DFT results

Crystal	Space group	System	measured	Method	Remark	Result
TiVO₄	I4̄m2	(100) facet, 5.7 Å film	-	GGA-PBE	-	electron work function 4.8 eV
D88 pentatitanium trisilicide	-	-	-	GGA-PBEsol	-	density of electronic states g(E) within roughly 0.4 eV on either side of the Fermi level 0.688 states/eV per atom
HfSnS2Se2	C2/m	-	-	PBE+D3(BJ)	-	lattice constant a 13.57 angstrom; length of lattice vector b 3.679 angstrom; cell parameter along the c axis 6.476 angstrom; density 6.028 g/cc; mean nearest-neighbour (NN) spacing 2.605 angstrom; β (conventional cell) 117.8 °
SiSn	R3m	gallium on the silicon site (Ga_{Si}) (site 5 of 5), 20% Ga	-	revTPSS	-	density of electronic states g(E) within roughly 0.4 eV on either side of the Fermi level 0.246 states/eV per atom
magnesium antimonide (Mg₃Sb₂)	P3̄m1	neutral fluorine interstitial (Fᵢ), 30-atom cell	undoped Mg3Sb2 (hexagonal, P-3m1): band gap 0.82 eV	AM05	-	calculated largest gap near EF 0.395 eV; calculated gap between the highest occupied and lowest unoccupied levels 0.000 eV
RuCu₂Al₆	P3̄m1	manganese on the copper site (Mn_{Cu}), 1 in 8	-	revTPSS	-	density of electronic states g(E) within roughly 0.4 eV on either side of the Fermi level 0.423 states/eV per atom; near-EF spin polarization -1.22 %; total magnetic moment per cell 2.46 μ_B; largest local spin magnetic moment μ_spin 2.305 μ_B
hafnium titanate (HfTiO₄)	P2₁	neutral hafnium vacancy (V_{Hf}), 24-atom cell	-	GGA-PBEsol	doubtful: the run may have ended in a false, metastable or unconverged electronic or spin state	total magnetic moment per cell 0.001 μ_B; largest local spin magnetic moment μ_spin 0.000 μ_B
ScGaN₂	Fd3̄m	(001) facet, 8.7 Å film	-	GGA-PBEsol	-	specific surface energy 1.1 J/m^2
CoSBr	Pmmn	-	-	WC+SOC	-	density of electronic states g(E) within roughly 0.2 eV on either side of the Fermi level 0.282 states/eV per atom
cadmium telluride (CdTe)	-	(110) facet, 9.2 Å film	CdTe (zinc blende, F-43m): electron affinity 4.3 eV	HSE06@PBE	-	electron affinity χ 3.5 eV
Ru2RhNiAl4	Cmmm	-	-	GGA-PBE	-	density of electronic states g(E) within roughly 0.4 eV on either side of the Fermi level 0.380 states/eV per atom
TiSn₃S₄Te₄	C2/m	-	-	WC	-	density of electronic states g(E) within roughly 0.4 eV on either side of the Fermi level 0.424 states/eV per atom